Relaxed structures from a DFT study of Ga at the (10-12)[1-210] symmetric tilt grain boundary in hcp Ru

They can include metastable forms and reference structures, such as a clean host or a free molecule. Learned potentials proposed many of the starting structures, and made any amorphous part.

A periodic cell (1 Ga and 127 Ru atoms), relaxed in r2SCAN with the first 24 atoms held:
128
Lattice="5.4082 6.3328 0 -5.4082 6.3328 0 0 0 25.3881" pbc="T T T"
Ru 0 1.257 0
Ru -2.704 3.847 0
Ru 0 3.847 0
Ru 2.704 3.847 0
Ru -2.704 7.59 0
Ru 0 7.59 0
Ru 2.704 7.59 0
Ru 0 10.18 0
Ru -4.056 5.699 1.309
Ru -1.352 5.699 1.309
Ru 1.352 5.699 1.309
Ru 4.056 5.699 1.309
Ru -1.352 2.967 1.952
Ru 1.352 2.968 1.952
Ru -1.352 9.3 1.952
Ru 1.352 9.3 1.952
Ru -1.352 2.967 23.436
Ru 1.352 2.968 23.436
Ru -1.352 9.3 23.436
Ru 1.352 9.3 23.436
Ru -4.056 5.699 24.079
Ru -1.352 5.699 24.079
Ru 1.352 5.699 24.079
Ru 4.056 5.699 24.079
Ru 0.001 0.97 2.923
Ru -2.704 7.302 2.923
Ru 0 7.302 2.923
Ru 2.705 7.304 2.922
Ru -2.704 4.721 3.448
Ru 0.001 4.723 3.448
Ru 2.705 4.723 3.449
Ru 0 11.055 3.448
Ru -1.351 2.733 4.531
Ru 1.353 2.731 4.535
Ru -1.353 9.064 4.535
Ru 1.351 9.065 4.532
Ru -4.055 6.475 5.028
Ru -1.351 6.475 5.028
Ru 1.355 6.477 5.026
Ru 4.055 6.476 5.026
Ru -2.703 4.462 6.077
Ru 0.002 4.462 6.079
Ru 2.705 4.453 6.091
Ru 0 10.795 6.079
Ru 0 1.862 6.623
Ru -2.703 8.192 6.632
Ru 0.002 8.195 6.623
Ru 2.706 8.19 6.627
Ru -4.058 6.183 7.669
Ru -1.347 6.183 7.669
Ru 1.352 6.18 7.678
Ru 4.059 6.18 7.678
Ru -1.349 3.59 8.163
Ru 1.352 3.596 8.172
Ru -1.348 9.929 8.172
Ru 1.353 9.922 8.163
Ru 2.706 7.929 9.247
Ru 0.006 1.595 9.259
Ru -2.702 7.94 9.274
Ru -0.003 7.928 9.259
Ru 2.706 5.341 9.793
Ru -2.702 5.362 9.779
Ru -0.001 5.355 9.79
Ru 0.004 11.689 9.79
Ru -1.36 3.365 10.735
Ru 1.363 9.698 10.735
Ru 1.358 3.355 10.753
Ru -1.354 9.687 10.753
Ru -4.063 6.953 11.368
Ru -1.34 6.954 11.369
Ru 1.355 6.967 11.382
Ru 4.059 6.967 11.382
Ru -0.06 2.481 12.695
Ru -2.7 5.067 12.69
Ru 0.016 5.063 12.695
Ru 2.708 5.078 12.691
Ga -2.701 8.739 12.694
Ru 0.066 8.814 12.695
Ru 2.707 8.812 12.694
Ru -0.01 11.396 12.693
Ru -4.063 6.951 14.019
Ru -1.341 6.953 14.02
Ru 1.356 6.965 14.005
Ru 4.058 6.966 14.005
Ru 1.36 3.357 14.634
Ru -1.354 9.69 14.634
Ru -1.36 3.366 14.653
Ru 1.365 9.699 14.653
Ru 2.706 5.342 15.598
Ru -2.702 5.363 15.612
Ru 0 5.356 15.599
Ru 0.004 11.688 15.6
Ru 0.007 1.597 16.127
Ru -2.703 7.941 16.113
Ru -0.002 7.929 16.127
Ru 2.706 7.929 16.139
Ru -1.35 3.59 17.226
Ru 1.352 3.596 17.215
Ru -1.349 9.928 17.216
Ru 1.352 9.922 17.225
Ru -4.058 6.185 17.719
Ru -1.347 6.185 17.719
Ru 1.353 6.182 17.71
Ru 4.058 6.181 17.71
Ru 0 1.862 18.766
Ru -2.703 8.192 18.758
Ru 0.003 8.195 18.766
Ru 2.706 8.189 18.763
Ru -2.703 4.463 19.309
Ru 0.002 4.462 19.308
Ru 2.705 4.454 19.296
Ru 0 10.795 19.307
Ru -4.056 6.473 20.36
Ru -1.351 6.473 20.359
Ru 1.354 6.476 20.362
Ru 4.056 6.475 20.361
Ru -1.35 2.733 20.857
Ru 1.354 2.732 20.853
Ru -1.352 9.064 20.853
Ru 1.352 9.066 20.856
Ru -2.704 4.721 21.942
Ru 0.001 4.722 21.942
Ru 2.704 4.722 21.94
Ru 0.001 11.055 21.942
Ru 0 0.97 22.464
Ru -2.704 7.302 22.463
Ru 0.001 7.302 22.463
Ru 2.705 7.303 22.464

A periodic cell (1 Ga and 127 Ru atoms), relaxed in r2SCAN with the first 24 atoms held:
128
Lattice="5.4082 6.3328 0 -5.4082 6.3328 0 0 0 25.3881" pbc="T T T"
Ru 0 1.257 0
Ru -2.704 3.847 0
Ru 0 3.847 0
Ru 2.704 3.847 0
Ru -2.704 7.59 0
Ru 0 7.59 0
Ru 2.704 7.59 0
Ru 0 10.18 0
Ru -4.056 5.699 1.309
Ru -1.352 5.699 1.309
Ru 1.352 5.699 1.309
Ru 4.056 5.699 1.309
Ru -1.352 2.967 1.952
Ru 1.352 2.968 1.952
Ru -1.352 9.3 1.952
Ru 1.352 9.3 1.952
Ru -1.352 2.967 23.436
Ru 1.352 2.968 23.436
Ru -1.352 9.3 23.436
Ru 1.352 9.3 23.436
Ru -4.056 5.699 24.079
Ru -1.352 5.699 24.079
Ru 1.352 5.699 24.079
Ru 4.056 5.699 24.079
Ru 0.001 0.974 2.917
Ru -2.704 7.306 2.923
Ru 0 7.306 2.923
Ru 2.704 7.306 2.917
Ru -2.703 4.727 3.441
Ru 0 4.727 3.441
Ru 2.703 4.726 3.442
Ru 0.002 11.059 3.443
Ru -1.352 2.728 4.537
Ru 1.35 2.735 4.529
Ru -1.352 9.062 4.53
Ru 1.354 9.068 4.529
Ru -4.057 6.472 5.03
Ru -1.352 6.471 5.025
Ru 1.354 6.472 5.03
Ru 4.057 6.477 5.025
Ru -2.706 4.462 6.073
Ru 0.003 4.461 6.073
Ru 2.7 4.466 6.064
Ru 0.006 10.799 6.064
Ru 0 1.863 6.618
Ru -2.7 8.2 6.617
Ru -0.002 8.2 6.617
Ru 2.706 8.196 6.618
Ru -4.042 6.197 7.676
Ru -1.351 6.184 7.671
Ru 1.34 6.197 7.676
Ru 4.058 6.17 7.677
Ru -1.35 9.944 8.132
Ru -1.35 3.59 8.163
Ru 1.36 3.594 8.16
Ru 1.348 9.927 8.16
Ru -2.72 7.912 9.242
Ru 0.019 7.913 9.242
Ru 0.005 1.609 9.251
Ru 2.703 7.942 9.25
Ru -2.699 5.346 9.776
Ru -0.002 5.346 9.776
Ru 2.701 5.374 9.752
Ru 0.005 11.707 9.752
Ru -1.351 3.35 10.742
Ru 1.344 3.355 10.736
Ga -1.351 9.729 10.723
Ru 1.362 9.687 10.737
Ru -4.06 6.942 11.392
Ru -1.349 6.9 11.413
Ru 1.362 6.942 11.393
Ru 4.059 6.932 11.399
Ru -0.004 2.472 12.692
Ru -2.7 5.054 12.712
Ru 0.004 5.054 12.713
Ru -2.695 8.808 12.674
Ru -0.003 8.807 12.674
Ru 2.713 8.805 12.693
Ru 2.695 5.095 12.769
Ru 0.016 11.427 12.771
Ru -4.047 6.98 14.004
Ru -1.35 6.971 14.002
Ru 1.348 6.979 14.004
Ru 4.058 6.976 14.018
Ru 1.356 3.347 14.643
Ru -1.35 3.353 14.647
Ru -1.35 9.673 14.639
Ru 1.353 9.68 14.644
Ru -2.704 5.345 15.615
Ru 0.004 5.346 15.615
Ru 2.707 5.346 15.616
Ru 0.001 11.679 15.616
Ru 0.004 1.598 16.147
Ru -2.702 7.931 16.141
Ru 0.002 7.931 16.141
Ru 2.704 7.93 16.147
Ru -1.351 3.591 17.224
Ru 1.354 3.595 17.225
Ru -1.351 9.925 17.222
Ru 1.353 9.927 17.226
Ru -4.054 6.184 17.721
Ru -1.35 6.182 17.718
Ru 1.353 6.183 17.721
Ru 4.058 6.185 17.72
Ru 0.002 1.862 18.774
Ru -2.701 8.195 18.773
Ru 0.001 8.195 18.773
Ru 2.706 8.194 18.774
Ru -2.703 4.461 19.313
Ru 0.001 4.461 19.313
Ru 2.705 4.46 19.312
Ru 0.001 10.793 19.312
Ru -4.055 6.472 20.363
Ru -1.351 6.472 20.362
Ru 1.353 6.472 20.363
Ru 4.057 6.472 20.363
Ru -1.351 2.731 20.858
Ru 1.354 2.732 20.858
Ru -1.351 9.066 20.858
Ru 1.353 9.065 20.858
Ru -2.703 4.723 21.945
Ru 0.001 4.723 21.945
Ru 2.705 4.724 21.945
Ru 0.001 11.056 21.945
Ru 0.001 0.972 22.467
Ru -2.703 7.304 22.468
Ru 0 7.304 22.467
Ru 2.704 7.304 22.467

A periodic cell (1 Ga and 127 Ru atoms), relaxed in r2SCAN with the first 24 atoms held:
128
Lattice="5.4082 6.3328 0 -5.4082 6.3328 0 0 0 25.3881" pbc="T T T"
Ru 0 1.257 0
Ru -2.704 3.847 0
Ru 0 3.847 0
Ru 2.704 3.847 0
Ru -2.704 7.59 0
Ru 0 7.59 0
Ru 2.704 7.59 0
Ru 0 10.18 0
Ru -4.056 5.699 1.309
Ru -1.352 5.699 1.309
Ru 1.352 5.699 1.309
Ru 4.056 5.699 1.309
Ru -1.352 2.967 1.952
Ru 1.352 2.968 1.952
Ru -1.352 9.3 1.952
Ru 1.352 9.3 1.952
Ru -1.352 2.967 23.436
Ru 1.352 2.968 23.436
Ru -1.352 9.3 23.436
Ru 1.352 9.3 23.436
Ru -4.056 5.699 24.079
Ru -1.352 5.699 24.079
Ru 1.352 5.699 24.079
Ru 4.056 5.699 24.079
Ru 0 0.971 2.917
Ru -2.704 7.302 2.921
Ru 0 7.304 2.917
Ru 2.704 7.305 2.915
Ru -2.704 4.724 3.442
Ru 0 4.724 3.441
Ru 2.705 4.723 3.441
Ru 0.001 11.056 3.441
Ru -1.352 2.735 4.525
Ru 1.351 2.732 4.53
Ru -1.351 9.065 4.53
Ru 1.352 9.068 4.525
Ru -4.056 6.478 5.019
Ru -1.352 6.478 5.019
Ru 1.351 6.476 5.016
Ru 4.057 6.476 5.016
Ru -2.703 4.457 6.075
Ru -0.001 4.463 6.069
Ru 2.705 4.462 6.066
Ru 0.003 10.795 6.068
Ru 0 1.859 6.621
Ru -2.703 8.194 6.616
Ru 0.001 8.191 6.622
Ru 2.705 8.195 6.615
Ru 1.35 6.187 7.65
Ru 4.059 6.187 7.649
Ru -4.054 6.182 7.667
Ru -1.354 6.182 7.666
Ru 1.355 3.593 8.148
Ru -1.352 9.925 8.147
Ru -1.351 3.593 8.157
Ru 1.355 9.926 8.156
Ru -2.703 7.927 9.247
Ru 2.705 7.918 9.241
Ru 0.01 1.603 9.252
Ru -0.008 7.936 9.252
Ru 2.705 5.357 9.728
Ru -2.703 5.345 9.779
Ru 0.003 5.355 9.769
Ru -0.002 11.687 9.769
Ru 1.343 3.349 10.726
Ru -1.349 3.363 10.743
Ru -1.341 9.681 10.725
Ru 1.35 9.696 10.741
Ru 1.348 7.005 11.326
Ru 4.063 7.006 11.326
Ru -4.059 6.95 11.387
Ru -1.346 6.951 11.387
Ru 0.003 2.468 12.694
Ru 0.023 5.038 12.69
Ru -2.701 5.061 12.693
Ga 2.706 5.093 12.693
Ru -2.703 8.834 12.694
Ru 0.003 8.8 12.694
Ru 2.705 8.811 12.694
Ru -0.019 11.371 12.69
Ru -4.061 6.949 14
Ru -1.346 6.95 14.001
Ru 1.348 7.003 14.06
Ru 4.063 7.005 14.061
Ru -1.349 3.364 14.645
Ru 1.351 9.697 14.646
Ru 1.344 3.35 14.662
Ru -1.34 9.681 14.663
Ru -2.703 5.346 15.611
Ru 0.004 5.355 15.622
Ru -0.002 11.688 15.621
Ru 2.706 5.357 15.662
Ru 0.01 1.602 16.134
Ru -2.703 7.929 16.139
Ru -0.007 7.936 16.133
Ru 2.705 7.919 16.145
Ru -1.352 3.593 17.231
Ru 1.354 3.593 17.241
Ru -1.352 9.925 17.241
Ru 1.353 9.925 17.231
Ru -4.053 6.184 17.722
Ru -1.353 6.184 17.722
Ru 1.351 6.188 17.738
Ru 4.059 6.188 17.738
Ru 0.001 1.858 18.768
Ru -2.703 8.194 18.772
Ru 0.002 8.191 18.767
Ru 2.705 8.195 18.774
Ru -2.703 4.457 19.311
Ru -0.002 4.463 19.318
Ru 2.705 4.463 19.321
Ru 0.003 10.796 19.318
Ru -4.055 6.477 20.369
Ru -1.352 6.477 20.369
Ru 1.352 6.475 20.371
Ru 4.057 6.475 20.372
Ru -1.351 2.736 20.863
Ru 1.352 2.733 20.858
Ru -1.35 9.066 20.858
Ru 1.353 9.068 20.863
Ru -2.703 4.724 21.947
Ru 0.001 4.724 21.947
Ru 2.705 4.723 21.948
Ru 0.001 11.057 21.947
Ru 0 0.971 22.469
Ru -2.704 7.302 22.465
Ru 0 7.304 22.469
Ru 2.704 7.305 22.472

A periodic cell (1 Ga and 127 Ru atoms), relaxed in r2SCAN with the first 24 atoms held:
128
Lattice="5.4082 6.3328 0 -5.4082 6.3328 0 0 0 25.3881" pbc="T T T"
Ru 0 1.257 0
Ru -2.704 3.847 0
Ru 0 3.847 0
Ru 2.704 3.847 0
Ru -2.704 7.59 0
Ru 0 7.59 0
Ru 2.704 7.59 0
Ru 0 10.18 0
Ru -4.056 5.699 1.309
Ru -1.352 5.699 1.309
Ru 1.352 5.699 1.309
Ru 4.056 5.699 1.309
Ru -1.352 2.967 1.952
Ru 1.352 2.968 1.952
Ru -1.352 9.3 1.952
Ru 1.352 9.3 1.952
Ru -1.352 2.967 23.436
Ru 1.352 2.968 23.436
Ru -1.352 9.3 23.436
Ru 1.352 9.3 23.436
Ru -4.056 5.699 24.079
Ru -1.352 5.699 24.079
Ru 1.352 5.699 24.079
Ru 4.056 5.699 24.079
Ru 0.001 0.972 2.917
Ru -2.704 7.307 2.915
Ru 0 7.305 2.917
Ru 2.705 7.3 2.929
Ru -0.002 4.726 3.442
Ru 2.705 4.724 3.45
Ru 0.004 11.059 3.442
Ru -2.703 4.716 3.455
Ru -1.351 2.732 4.532
Ru 1.353 2.737 4.528
Ru -1.353 9.069 4.528
Ru 1.351 9.064 4.532
Ru -4.057 6.48 5.021
Ru -1.35 6.481 5.02
Ru 1.349 6.476 5.017
Ru 4.06 6.476 5.017
Ru -2.703 4.466 6.074
Ru -0.002 4.462 6.075
Ru 2.705 4.468 6.075
Ru 0.004 10.796 6.076
Ru 0.014 1.884 6.627
Ru -2.703 8.202 6.623
Ru -0.011 8.216 6.627
Ru 2.706 8.184 6.629
Ru 1.346 6.208 7.64
Ru 4.066 6.207 7.641
Ru -4.049 6.188 7.67
Ru -1.355 6.187 7.669
Ru -1.345 3.603 8.162
Ru 1.344 3.579 8.15
Ru -1.34 9.912 8.15
Ru 1.349 9.935 8.161
Ru 2.707 7.949 9.222
Ru 0.002 1.596 9.262
Ru -2.702 7.945 9.256
Ru 0.001 7.93 9.261
Ru -2.702 5.353 9.783
Ru -0.029 5.359 9.776
Ga 2.706 5.361 9.771
Ru 0.033 11.691 9.778
Ru -1.354 3.347 10.746
Ru 1.357 9.679 10.745
Ru 1.355 3.38 10.767
Ru -1.352 9.713 10.767
Ru -4.056 6.959 11.397
Ru -1.347 6.961 11.397
Ru 1.333 6.962 11.394
Ru 4.081 6.963 11.394
Ru -0.006 2.466 12.689
Ru -2.701 5.07 12.688
Ru 0.003 5.055 12.708
Ru -2.701 8.806 12.699
Ru 0.013 8.799 12.689
Ru 2.707 8.802 12.693
Ru 0.004 11.389 12.708
Ru 2.707 5.039 12.809
Ru -4.053 6.953 14.017
Ru -1.35 6.953 14.017
Ru 1.349 6.958 14.018
Ru 4.064 6.959 14.018
Ru -1.352 3.347 14.649
Ru 1.356 9.68 14.649
Ru 1.353 3.344 14.651
Ru -1.349 9.676 14.651
Ru -2.702 5.345 15.619
Ru 0.001 5.343 15.62
Ru 2.706 5.339 15.606
Ru 0.003 11.676 15.619
Ru -0.003 1.59 16.144
Ru -2.702 7.924 16.143
Ru 0.005 7.923 16.143
Ru 2.705 7.928 16.144
Ru -1.35 3.586 17.229
Ru 1.353 3.585 17.227
Ru -1.35 9.917 17.228
Ru 1.352 9.919 17.229
Ru -4.055 6.178 17.722
Ru -1.351 6.178 17.722
Ru 1.354 6.176 17.723
Ru 4.057 6.176 17.723
Ru 0.002 1.858 18.775
Ru -2.703 8.191 18.774
Ru 0.001 8.191 18.775
Ru 2.705 8.189 18.774
Ru -2.704 4.457 19.314
Ru 0.001 4.457 19.314
Ru 2.705 4.459 19.314
Ru 0 10.789 19.313
Ru -4.056 6.469 20.365
Ru -1.351 6.469 20.365
Ru 1.353 6.47 20.365
Ru 4.057 6.47 20.365
Ru -1.352 2.729 20.858
Ru 1.353 2.73 20.859
Ru -1.351 9.062 20.859
Ru 1.353 9.062 20.858
Ru -2.704 4.721 21.946
Ru 0.001 4.722 21.947
Ru 2.705 4.722 21.946
Ru 0 11.054 21.947
Ru 0.001 0.97 22.467
Ru -2.704 7.303 22.468
Ru 0 7.303 22.468
Ru 2.704 7.303 22.468

A periodic cell (1 Ga and 127 Ru atoms), relaxed in r2SCAN with the first 24 atoms held:
128
Lattice="5.4082 6.3328 0 -5.4082 6.3328 0 0 0 25.3881" pbc="T T T"
Ru 0 1.257 0
Ru -2.704 3.847 0
Ru 0 3.847 0
Ru 2.704 3.847 0
Ru -2.704 7.59 0
Ru 0 7.59 0
Ru 2.704 7.59 0
Ru 0 10.18 0
Ru -4.056 5.699 1.309
Ru -1.352 5.699 1.309
Ru 1.352 5.699 1.309
Ru 4.056 5.699 1.309
Ru -1.352 2.967 1.952
Ru 1.352 2.968 1.952
Ru -1.352 9.3 1.952
Ru 1.352 9.3 1.952
Ru -1.352 2.967 23.436
Ru 1.352 2.968 23.436
Ru -1.352 9.3 23.436
Ru 1.352 9.3 23.436
Ru -4.056 5.699 24.079
Ru -1.352 5.699 24.079
Ru 1.352 5.699 24.079
Ru 4.056 5.699 24.079
Ru -0.001 0.975 2.915
Ru -2.704 7.302 2.922
Ru 0.002 7.307 2.915
Ru 2.705 7.299 2.929
Ru -2.704 4.724 3.444
Ru 2.705 4.725 3.446
Ru 0.001 4.72 3.456
Ru 0 11.053 3.456
Ru -1.352 2.734 4.529
Ru 1.352 2.74 4.527
Ru -1.352 9.073 4.527
Ru 1.352 9.067 4.529
Ru -4.055 6.483 5.018
Ru -1.352 6.483 5.018
Ru 1.353 6.481 5.021
Ru 4.056 6.481 5.021
Ru -2.703 4.469 6.079
Ru -0.014 4.479 6.08
Ru 2.705 4.453 6.079
Ru 0.016 10.812 6.08
Ru 0.002 1.87 6.622
Ru -2.703 8.22 6.607
Ru -0.001 8.203 6.622
Ru 2.706 8.198 6.621
Ru -4.07 6.174 7.664
Ru -1.335 6.174 7.664
Ru 1.352 6.196 7.667
Ru 4.059 6.196 7.668
Ru 1.351 3.619 8.136
Ru -1.348 9.951 8.137
Ru -1.353 3.592 8.166
Ru 1.356 9.925 8.166
Ru -0.016 1.595 9.246
Ru 0.019 7.928 9.246
Ga -2.702 7.918 9.279
Ru 2.706 7.932 9.256
Ru -2.704 5.334 9.819
Ru -0.001 5.357 9.772
Ru 2.705 5.356 9.77
Ru 0.006 11.691 9.771
Ru -1.346 3.353 10.748
Ru 1.358 3.378 10.749
Ru 1.348 9.685 10.748
Ru -1.355 9.713 10.75
Ru -4.075 6.924 11.424
Ru -1.327 6.924 11.424
Ru 1.353 6.948 11.389
Ru 4.06 6.947 11.388
Ru 0.004 2.466 12.691
Ru 0.012 5.048 12.687
Ru 2.708 5.044 12.723
Ru -2.701 5.059 12.673
Ru -2.701 8.793 12.684
Ru 0.002 8.799 12.692
Ru 2.707 8.797 12.696
Ru -0.005 11.381 12.689
Ru -4.055 6.943 14.023
Ru -1.349 6.943 14.023
Ru 1.352 6.95 14.011
Ru 4.06 6.95 14.011
Ru -1.348 3.341 14.648
Ru 1.358 3.338 14.646
Ru -1.355 9.67 14.646
Ru 1.353 9.673 14.649
Ru -2.702 5.337 15.623
Ru 0.003 5.337 15.619
Ru 2.706 5.337 15.614
Ru 0.001 11.669 15.618
Ru -0.001 1.588 16.139
Ru -2.703 7.917 16.139
Ru 0.004 7.92 16.139
Ru 2.706 7.923 16.141
Ru -1.351 3.581 17.23
Ru 1.353 3.582 17.228
Ru -1.351 9.914 17.228
Ru 1.353 9.914 17.23
Ru -4.055 6.173 17.722
Ru -1.351 6.173 17.723
Ru 1.354 6.174 17.722
Ru 4.057 6.173 17.722
Ru 0.002 1.853 18.772
Ru -2.703 8.185 18.771
Ru 0.001 8.186 18.772
Ru 2.706 8.186 18.772
Ru -2.703 4.455 19.314
Ru 0.001 4.454 19.313
Ru 2.705 4.455 19.313
Ru 0 10.786 19.314
Ru -4.055 6.468 20.365
Ru -1.351 6.468 20.365
Ru 1.353 6.467 20.364
Ru 4.057 6.467 20.364
Ru -1.351 2.727 20.858
Ru 1.353 2.727 20.858
Ru -1.351 9.06 20.858
Ru 1.353 9.06 20.858
Ru -2.703 4.719 21.946
Ru 0.001 4.72 21.946
Ru 2.705 4.72 21.946
Ru 0.001 11.053 21.947
Ru 0.001 0.969 22.466
Ru -2.704 7.302 22.469
Ru 0 7.302 22.466
Ru 2.704 7.302 22.468

A periodic cell (1 Ga and 127 Ru atoms), relaxed in r2SCAN with the first 24 atoms held:
128
Lattice="5.4082 6.3328 0 -5.4082 6.3328 0 0 0 25.3881" pbc="T T T"
Ru 0 1.257 0
Ru -2.704 3.847 0
Ru 0 3.847 0
Ru 2.704 3.847 0
Ru -2.704 7.59 0
Ru 0 7.59 0
Ru 2.704 7.59 0
Ru 0 10.18 0
Ru -4.056 5.699 1.309
Ru -1.352 5.699 1.309
Ru 1.352 5.699 1.309
Ru 4.056 5.699 1.309
Ru -1.352 2.967 1.952
Ru 1.352 2.968 1.952
Ru -1.352 9.3 1.952
Ru 1.352 9.3 1.952
Ru -1.352 2.967 23.436
Ru 1.352 2.968 23.436
Ru -1.352 9.3 23.436
Ru 1.352 9.3 23.436
Ru -4.056 5.699 24.079
Ru -1.352 5.699 24.079
Ru 1.352 5.699 24.079
Ru 4.056 5.699 24.079
Ru 0.001 0.977 2.916
Ru -2.705 7.307 2.918
Ru 0.001 7.307 2.918
Ru 2.704 7.309 2.917
Ru -2.703 4.729 3.443
Ru 0 4.73 3.443
Ru 2.705 4.729 3.443
Ru 0 11.062 3.443
Ru -1.352 2.739 4.53
Ru 1.352 2.741 4.53
Ru -1.352 9.071 4.536
Ru 1.352 9.073 4.53
Ru -4.057 6.486 5.022
Ru -1.351 6.484 5.024
Ru 1.354 6.487 5.022
Ru 4.057 6.478 5.028
Ru -2.701 4.475 6.072
Ru -0.002 4.474 6.073
Ru 2.702 4.47 6.074
Ru 0.004 10.802 6.074
Ru 0.002 1.872 6.618
Ru -2.703 8.205 6.62
Ru 0.001 8.205 6.619
Ru 2.705 8.205 6.618
Ru -4.055 6.196 7.664
Ru -1.351 6.192 7.667
Ru 1.354 6.196 7.664
Ru 4.058 6.195 7.668
Ru -1.35 3.601 8.168
Ru 1.345 3.616 8.175
Ru -1.35 9.938 8.168
Ru 1.363 9.949 8.174
Ru -2.7 7.972 9.241
Ru -0.001 7.972 9.241
Ru 0 1.61 9.254
Ru 2.706 7.943 9.254
Ru -2.709 5.349 9.756
Ru 0.008 5.35 9.757
Ru 2.698 5.366 9.759
Ru 0.011 11.699 9.759
Ru -1.35 9.73 10.733
Ru -1.35 3.374 10.751
Ru 1.344 3.364 10.75
Ru 1.362 9.696 10.75
Ru -4.084 6.941 11.391
Ga -1.35 6.891 11.375
Ru 1.385 6.941 11.391
Ru 4.058 6.944 11.4
Ru 0.005 2.449 12.694
Ru 2.713 5.057 12.698
Ru -2.704 8.777 12.672
Ru 0.006 8.777 12.673
Ru 2.704 8.782 12.694
Ru -0.002 11.389 12.7
Ru -2.717 5.003 12.768
Ru 0.019 5.002 12.766
Ru -4.05 6.942 14.009
Ru 1.351 6.942 14.009
Ru 4.058 6.949 14.019
Ru -1.35 6.994 14.059
Ru -1.35 3.341 14.64
Ru 1.358 3.352 14.629
Ru -1.35 9.647 14.633
Ru 1.35 9.684 14.629
Ru -2.701 5.334 15.615
Ru 0.001 5.334 15.615
Ru 2.71 5.332 15.614
Ru -0.002 11.664 15.614
Ru 0.007 1.581 16.139
Ru 2.701 7.914 16.139
Ru -2.703 7.921 16.151
Ru 0.002 7.92 16.151
Ru -1.351 3.576 17.219
Ru 1.353 3.576 17.213
Ru -1.351 9.918 17.225
Ru 1.353 9.909 17.213
Ru -4.058 6.174 17.72
Ru -1.351 6.171 17.723
Ru 1.356 6.174 17.721
Ru 4.057 6.17 17.712
Ru 0.001 1.854 18.771
Ru -2.705 8.185 18.773
Ru 0.003 8.186 18.774
Ru 2.706 8.187 18.771
Ru -2.703 4.453 19.308
Ru 0.001 4.454 19.308
Ru 2.705 4.453 19.311
Ru 0.001 10.786 19.311
Ru -4.055 6.465 20.362
Ru -1.351 6.465 20.363
Ru 1.353 6.465 20.362
Ru 4.057 6.47 20.365
Ru -1.351 2.725 20.855
Ru 1.354 2.727 20.856
Ru -1.351 9.06 20.858
Ru 1.352 9.059 20.856
Ru -2.704 4.719 21.944
Ru 0.001 4.719 21.944
Ru 2.705 4.719 21.944
Ru 0.001 11.052 21.944
Ru 0 0.97 22.467
Ru -2.703 7.302 22.465
Ru 0 7.301 22.465
Ru 2.705 7.303 22.467

A slab (1 Ga and 128 Ru atoms), relaxed in r2SCAN with the first 24 atoms held:
129
Lattice="5.4082 6.3328 0 -5.4082 6.3328 0 0 0 37.48" pbc="T T F"
Ru -1.355 2.979 18.369
Ru 1.349 2.979 18.369
Ru -1.355 9.312 18.369
Ru 1.349 9.312 18.369
Ru -4.059 5.704 19.002
Ru -1.355 5.704 19.002
Ru 1.349 5.704 19.002
Ru 4.053 5.704 19.002
Ru -0.003 1.263 20.306
Ru -2.707 3.853 20.322
Ru -0.003 3.853 20.322
Ru 2.701 3.853 20.322
Ru -2.707 7.596 20.306
Ru -0.003 7.596 20.306
Ru 2.701 7.596 20.306
Ru -0.003 10.186 20.322
Ru -4.059 5.711 21.623
Ru -1.355 5.711 21.623
Ru 1.349 5.712 21.623
Ru 4.053 5.711 21.623
Ru -1.355 2.977 22.276
Ru 1.349 2.977 22.276
Ru -1.355 9.31 22.276
Ru 1.349 9.31 22.276
Ga 1.35 4.162 6.011
Ru -4.062 6.755 6.471
Ru -1.355 6.798 6.489
Ru 1.348 6.766 6.462
Ru 4.053 6.796 6.489
Ru -0.003 2.435 7.405
Ru -2.708 8.767 7.405
Ru 0.009 8.784 7.436
Ru 2.688 8.785 7.436
Ru -2.713 5.097 7.917
Ru -0.001 11.429 7.916
Ru -0.052 5.096 7.956
Ru 2.746 5.098 7.957
Ru -4.061 7.087 8.934
Ru 1.347 7.087 8.94
Ru -1.361 7.089 8.967
Ru 4.056 7.09 8.968
Ru -1.351 3.338 9.508
Ru 1.348 3.345 9.515
Ru -1.362 9.67 9.508
Ru 1.348 9.669 9.511
Ru -2.712 5.339 10.549
Ru -0.001 11.672 10.549
Ru -0.009 5.336 10.557
Ru 2.704 5.336 10.557
Ru -0.002 1.601 11.067
Ru -2.711 7.933 11.067
Ru 0.002 7.933 11.074
Ru 2.693 7.933 11.074
Ru -1.359 3.62 12.137
Ru 1.347 3.623 12.136
Ru -1.355 9.952 12.137
Ru 1.347 9.953 12.138
Ru -4.061 6.201 12.649
Ru -1.359 6.205 12.649
Ru 4.053 6.204 12.649
Ru 1.347 6.207 12.651
Ru -0.004 1.88 13.699
Ru -2.708 8.212 13.699
Ru -0.005 8.212 13.703
Ru 2.7 8.211 13.703
Ru -2.708 4.472 14.236
Ru -0.004 4.472 14.234
Ru 2.699 4.472 14.234
Ru -0.005 10.805 14.235
Ru -4.061 6.487 15.287
Ru -1.357 6.487 15.287
Ru 1.348 6.485 15.287
Ru 4.052 6.487 15.287
Ru -1.355 2.743 15.786
Ru 1.348 2.742 15.786
Ru -1.357 9.076 15.787
Ru 1.348 9.075 15.787
Ru -2.707 4.731 16.862
Ru -0.003 4.732 16.862
Ru 2.702 4.732 16.862
Ru -0.003 11.064 16.862
Ru -0.003 0.982 17.399
Ru -2.708 7.315 17.399
Ru -0.004 7.315 17.399
Ru 2.701 7.315 17.399
Ru -0.003 0.98 23.232
Ru -2.707 7.313 23.232
Ru -0.003 7.313 23.232
Ru 2.701 7.313 23.232
Ru -2.707 4.73 23.767
Ru -0.002 4.73 23.767
Ru 2.702 4.73 23.767
Ru -0.003 11.063 23.767
Ru -1.355 2.743 24.86
Ru 1.349 2.743 24.86
Ru -1.355 9.075 24.86
Ru 1.349 9.075 24.86
Ru -4.059 6.49 25.331
Ru -1.355 6.49 25.331
Ru 1.349 6.49 25.331
Ru 4.053 6.49 25.331
Ru -2.707 4.472 26.396
Ru -0.003 4.472 26.396
Ru 2.701 4.472 26.396
Ru -0.003 10.805 26.396
Ru -0.003 1.861 26.943
Ru -2.707 8.194 26.943
Ru -0.003 8.194 26.943
Ru 2.701 8.194 26.943
Ru -4.058 6.204 27.969
Ru -1.354 6.204 27.969
Ru 1.35 6.204 27.969
Ru 4.054 6.204 27.969
Ru -1.356 3.608 28.525
Ru 1.348 3.608 28.526
Ru -1.356 9.941 28.526
Ru 1.348 9.941 28.526
Ru -0.003 1.622 29.577
Ru -2.707 7.955 29.577
Ru -0.003 7.955 29.577
Ru 2.701 7.955 29.577
Ru -2.706 5.313 30.032
Ru -0.002 5.313 30.032
Ru 2.702 5.313 30.032
Ru -0.002 11.646 30.032
Ru -1.355 3.325 30.986
Ru 1.349 3.325 30.986
Ru -1.355 9.658 30.986
Ru 1.349 9.658 30.986
